{"compound": "(201)-oriented Ta2PtSe7 surface", "space_group": "C2/m, No. 12", "method": "r2SCAN+rVV10", "E_surf [J/m^2]": 0.29}